[r2SCAN] Cu2As in P4/nmm: formation energy = 0.0 eV/atom
[r2SCAN+U] Rb3CoFe3O8 in P1: formation energy = -1.6 eV/atom
[r2SCAN+rVV10] LaCuMgS3 in Cmcm: formation energy = -1.7 eV/atom
[r2SCAN+U] CsCuCoF7 in Pc: formation energy = -2.2 eV/atom